Calculated properties

Crystal  Space group  Method  Volume-normalized absorption cross section of a small nanosphere in water (400–700 nm) [μm²/μm³]  Volume-normalized absorption cross section of a small nanosphere in water (700–1350 nm) [μm²/μm³]
BaCu<sub>2</sub>Al  #194  r²SCAN  35  5.6
CaMg<sub>3</sub>In<sub>9</sub>  #12  r²SCAN  6.5  1.9
La<sub>2</sub>NiGe<sub>3</sub>  #191  r²SCAN  15  4.6
YNiBi  #186  r²SCAN  12  2.7